Calculated properties

PET-MAD-S 1.6 (machine-learned potential) gives ordered Al<sub>0.5</sub>In<sub>0.25</sub>Ga<sub>0.25</sub>P [Pm] a V/N of 21.7 Å³/atom.

PBEsol predicts that substitutional germanium on the phosphorus site in a sheet of MnPTe<sub>3</sub> (1/6 substitution) has a work function φ of 4.46 eV.

r2SCAN+rVV10 gives an isolated sheet of Mg<sub>4</sub>H<sub>2</sub>O<sub>5</sub> [P-3m1] (1 layer thick) a harmonic mean of the directional hole effective masses of 0.784 m0.

LDA predicts that MnPS<sub>3</sub> [C2/m] (remark: not the ground state; doubtful: it includes the strain energy of another functional's geometry) has a ΔH<sub>f</sub> of -0.33 eV per atom.

PBE gives TiSn<sub>2</sub>O<sub>6</sub> [C2] (remark: doubtful: it includes the strain energy of another functional's geometry) a ΔH<sub>f</sub> of -1.98 eV per atom.

optB86b-vdW predicts that substitutional palladium on the platinum site in CoPtNi [P4/nmm] (doped with 25% palladium) has an average DOS within approximately ±0.4 eV of the Fermi level of 1.293 states/eV per atom, a spin polarisation in the vicinity of the Fermi level of -52.76 %, a net spin magnetisation per cell of 10.55 μ_B and a highest spin moment of any atom of 1.757 μ_B.

PW91 predicts that an isolated sheet of ordered ZrSTe<sub>0.5</sub>Se<sub>0.5</sub> has an electron affinity of 5.31 eV.

PBEsol gives substitutional niobium on the titanium site (site 2 of 2) in ordered Zr<sub>0.25</sub>Ti<sub>0.75</sub>Si<sub>2</sub> [Cm] (1/6 substitution) an average DOS within approximately ±0.4 eV of the Fermi level of 0.310 states/eV per atom.